Simulation summary

We ran ωB97M-V/SMD//B3LYP-D4 on the aqueous cleavage of the Ti-N bond of Ti(OH)3-NHTi(OH)3 (a cluster model of the oxidised surface of a nitride of Ti) by H2PO4⁻ (3 further explicit waters, etchant at 1 mol/L, an alternative to the lowest path found, a path on which the metal first binds the new group) (remark: this method missed its lab check; the metal has fewer neighbors than in many solids, so may react far more easily than its film; the metal may hold too few waters; ωB97M-V's barriers on metals are below measured ones; forms with a further bridge, which can be much lower, were left out) and found that its Gibbs energy barrier at 25 °C (largest rise from the reactants or any minimum reached first) is 49.4 kJ/mol.

When the Br2-induced oxidation in water of the In–P linkage in an In(OH)2(H2O)–PH2 cluster representing InP (with 3 more explicit water molecules and 1 mol dm⁻³ etchant, oxidation in more than one step, not the most favourable route found) is calculated with LC-ωPBE-D3(BJ)/SMD//B3LYP-D4 (remark: this method missed its lab check; rough, as a constrained structure stands in for a saddle; the metal has fewer neighbors than in many solids, so may react far more easily than its film; the metal may hold too few waters; ωB97M-V's barriers on metals are below measured ones), the Gibbs energy barrier at 25 °C (largest rise from the reactants or any minimum reached first) is 7.3 kJ/mol.